Calculated properties

[DFT (r2SCAN)] Heusler InAu2Lu: centroid of the occupied gold d states = -5.03 eV